Calculated properties

(010) CuCd2InSe4 surface (Cm, No. 8), 8.4-Å-thick slab | r2SCAN | average nearest-neighbor distance: 2.491 Å | distance between the top and bottom atomic planes of the slab: 6.938 Å | minimum atomic pair distance r_min: 2.346 Å
La3Cu2Zn7 (C2/m, No. 12), point defect Ni_{Cu}, 1/6 substitution | PBEsol | ΔE_sub: -0.15 eV
Hf8Sn (I4/mmm), (100) surface, 9.5 Å film | PET-OMat-S (machine-learned potential) | E_surf: 1.90 J m-2
InAl3P2As2 (P-4m2, No. 115), point defect Be_{Al} (next to 2 As and 2 P), 1/12 substitution | r2SCAN (remark: doubtful) | total spin moment per cell: 0.406 μ_B | maximum local spin moment: 0.055 μ_B
LiRhGa2 (Fm-3m, No. 225) | r2SCAN | a-axis length: 6.007 Å; vs measured: a = 6.007 Å (filled CaF2 type)
K11SrNa4Ag8As8 (Cm, No. 8) | r2SCAN | a-axis length: 15.76 Å | lattice parameter b: 11.79 Å | lattice parameter c: 12.43 Å
TiTaMo2Al8 (Imm2, No. 44), neutral point defect V_{Al} (next to 6 Al, 3 Mo, 1 Ta and 2 Ti), supercell of 36 atoms | mBEEF | average DOS within approximately ±0.4 eV of the Fermi level: 0.548 states/eV per atom
Mg4ZnIn5 (P-1), neutral In vacancy (next to 4 In, 7 Mg and 1 Zn), 30-atom cell | r2SCAN | average DOS within approximately ±0.4 eV of the Fermi level: 0.365 states/eV per atom
RbNaO (P4/nmm), (100) surface, 10.1 Å film | PBEsol | calculated energy gap: 0.98 eV
KLiS (P63/mmc), Cl substituting for S, 1 in 8 | PBEsol (remark: doubtful) | total spin moment per cell: 0.110 μ_B | maximum local spin moment: 0.004 μ_B
FeNiTi2O6 (R3, No. 146) | r2SCAN | maximum local spin moment: 3.704 μ_B | mixing energy relative to NiTiO3 and FeTiO3 in the R-3 structure: 7.495 meV atom⁻¹
LaYCo4 (Pmmm) | PBEsol | a-axis length: 3.832 Å | lattice parameter b: 4.084 Å | lattice parameter c: 6.664 Å
TiPdZnAl (F-43m), (110) surface, 4.4 Å film | r2SCAN | average DOS within approximately ±0.2 eV of the Fermi level: 1.002 states/eV per atom
Ti2W2C3 (R3m, No. 160), neutral point defect W_{Ti} (6-fold site), supercell of 28 atoms | PBEsol | average DOS within approximately ±0.4 eV of the Fermi level: 0.402 states/eV per atom
Ba2Ag5BiS6 (C2/m), As substituting for S (next to 3 Ag, 2 Ba and 1 Bi), 16.7% As | LDA | calculated largest Eg near the Fermi energy: 0.605 eV | calculated ε(lowest unoccupied) − ε(highest occupied): 0.000 eV
Ti4VN4 (I4/m, No. 87) | AM05 | average DOS within approximately ±0.4 eV of the Fermi level: 0.460 states/eV per atom
(100) PtPd3P surface (C2/m, No. 12), 10.9-Å-thick slab | r²SCAN+SOC | calculated energy gap: 0.00 eV
Ag2SiTe3 (P21/c) | PBEsol (remark: doubtful) | hole effective mass (harmonic mean over directions): 0.565 m_e
(11-20) RbMnVCl6 surface (P312, No. 149), 9.5-Å-thick slab | PBEsol (remark: doubtful: the cells may differ in a second way, such as a distortion that only some of them made, so their differences needn't come from the stated change) | E_surf: 0.19 J m-2
MgGeN2 (I-42d, No. 122) | PBEsol | ΘD (elastic): 617.0 K
(10-11) D024 ZrPd3 surface, 9.7-Å-thick slab | r2SCAN | E_surf: 2.21 J m-2
B1 PbS, point defect As_{Pb}, 1/16 substitution | PBEsol | ΔE_sub: 1.76 eV
(100) Ca2Pd3Sb2 surface (C2/m, No. 12), 9.9-Å-thick slab | PBEsol | vacuum work function: 3.68 eV
RaCoTeO6 (P312, No. 149) | r2SCAN | average DOS within approximately ±0.4 eV of the Fermi level: 0.317 states/eV per atom | spin polarisation in the vicinity of the Fermi level: -97.84 % | maximum local spin moment: 0.715 μ_B